Simulation summary

compound, system, theory, remark, result
the reaction C2* → 2 C* on Ru(0001) precovered with 11.8 F per nm², 1.02 nm² cell, optB88-vdW//rev-vdW-DF2, "the same calculation in rev-vdW-DF2 missed its lab check on clean surfaces' barriers; the barrier may be too high, as the path starts above the reactants' lowest state", "reverse reaction barrier with respect to separately adsorbed products 1.85 eV; change in transition-state energy from the clean surface, with both energies relative to the gas 2.94 eV"
the reaction BH3* + Cl* → BH2* + HCl* on Mo(110) precovered with 5.3 Cl per nm², 1.12 nm² cell, r2SCAN+rVV10//rev-vdW-DF2, "the same calculation in rev-vdW-DF2 missed its lab check on clean surfaces' barriers; the layer rearranges into a higher form than its reference, and a lower one may exist; an adsorbed state may be short-lived", reverse reaction barrier with respect to separately adsorbed products 0.38 eV